Simulation summary

crystal  space group  theory  remark  result
orthorhombic TaVO₅(010)/cubic Si(111) interface, lattice match 2  -  r2SCAN+rVV10 with HSE06 band edges  -  valence offset (film less substrate) -3.13 eV; conduction offset (film less substrate) -0.749 eV
KNbO3/NaTaO3 on SrTiO3(001)  -  a dielectric-dependent hybrid with spin–orbit coupling  -  hole barrier from the first layer into the second 0.339 eV; calculated first layer's gap 2.98 eV; calculated second layer's gap 4.45 eV
Ti₄ZnN₂  R-3m, #166  r2SCAN  the crystal is unstable  energy given off on taking up solid Cu 0.13 eV per Cu atom
I4/mmm Ca4Sb2O(001) on Aea2 Si2CN4(100)  -  r2SCAN+rVV10 with HSE06 band edges  -  valence offset (film less substrate) 2.12 eV; conduction offset (film less substrate) -2.28 eV